Computed values

r2SCAN gives monoclinic Ga₂Zr₄S in C2/m a density of 6.52 g/cm3, an energy relative to competing phases of 30 meV atom⁻¹, a cohesive energy (E_coh) of 5.44 eV per atom and an electronic DOS g(E_F) of 0.69 per eV per atom.